Simulation summary

Calculations on V3Ni (Pm-3n) with PBE yield a ρ of 6.898 g/cm3, a mean nearest-neighbor separation of 2.404 Å, a lattice parameter a of 4.670 Å and an average nearest-neighbor distance at the 12-coordinate Ni site of 2.611 Å. Measurements on it find a = 4.71 Å (A15).
Calculations on Ta2W3CN4 (Amm2) with PBEsol yield a volume of 10.3 Å³/atom.